PdNiO2 (R-3m, rhombohedral), (0001)-plane biaxial strain: -0.5%
functional: PBEsol
cell volume per atom: 10.4 Å^3/atom

CsCu2F3 (Immm, orthorhombic)
functional: HSE06
cell volume per atom: 17.8 Å^3/atom

ordered Sr0.75Ca0.25S (Cmmm, orthorhombic)
functional: PBEsol
cell volume per atom: 25.5 Å^3/atom

CsRbHfBr4I2 (Cm, monoclinic)
functional: r2SCAN
cell volume per atom: 39.1 Å^3/atom

Mg2RuGa3 (R-3m), -3% biaxial strain in the (0001) plane
functional: r2SCAN+D3(BJ)+SOC
cell volume per atom: 15.4 Å^3/atom

MnFe (P4/mmm, tetragonal)
functional: PBEsol
cell volume per atom: 10.1 Å^3/atom

NbRh2Zn (I4/mmm)
functional: PBEsol
cell volume per atom: 14.3 Å^3/atom

SnGeSeTe (P4mm)
functional: WC
cell volume per atom: 27.6 Å^3/atom